ZrTiO$_4$ (zirconium titanium oxide) (I-4m2), (100) face, 9.7-Å-thick slab by r²SCAN+D3(BJ) → specific surface energy 1.05 J/m2
pyrite-type RuO$_2$, (110) face, 6.8-Å-thick slab by DFT (PBEsol) → density of states within about 0.2 eV of the Fermi energy 0.600 states/eV per atom